Calculated properties

We ran PBEsol on a neutral Ti monovacancy (VTi) in rutile (O<sub>2</sub>Ti) (supercell of 24 atoms) and found that its cell spin magnetic moment is 3.986 μ_B. We ran r²SCAN on a neutral S-on-Ag antisite in AgCuS (Cmcm) (24-atom cell) (remark: doubtful) and found that its cell spin magnetic moment is 0.006 μ_B and its maximum site-projected spin moment is 0.000 μ_B. We ran PBE on a substitutional Nb impurity at the W site (NbW) (site 1 of 3) in MoO<sub>12</sub>W<sub>3</sub> (P4) (1 of 6 replaced) (remark: doubtful) and found that its cell spin magnetic moment is 0.000 μ_B and its maximum site-projected spin moment is 0.000 μ_B. We ran PBEsol on a substitutional O impurity at the Cl site (OCl) in Cl<sub>6</sub>Cs<sub>2</sub>InLi (Fm-3m) (x_O = 16.7%) and found that its cell spin magnetic moment is 1 μ_B and its maximum site-projected spin moment is 0.658 μ_B. We ran SCAN on a substitutional Cl impurity at the O site (Cl<sub>O</sub>) (next to 1 Se and 1 V) in O<sub>4</sub>SeV (P2<sub>1</sub>/c) (x_Cl = 6.25%) and found that its cell spin magnetic moment is 5 μ_B and its maximum site-projected spin moment is 1.403 μ_B. When a substitutional In impurity at the Sn site (InSn) in t-BaF<sub>4</sub>Sn (1 of 4 replaced) is calculated with vdW-DF-C09, the cell spin magnetic moment is 1 μ_B and the maximum site-projected spin moment is 0.549 μ_B. We ran PBE on neutral Cl on the Sn site (ClSn) in a sheet of CdCl<sub>6</sub>Sn (supercell of 32 atoms) and found that its cell spin magnetic moment is 1 μ_B and its maximum site-projected spin moment is 0.161 μ_B. We ran PBEsol on P substituting for O (site 5 of 6) in K2TaNbO6 (Pm) (16.7% P) (remark: doubtful: the moment doesn't fit the electron count, so bands are partly filled on this k-mesh) and found that its cell spin magnetic moment is 0.667 μ_B and its maximum site-projected spin moment is 0.244 μ_B.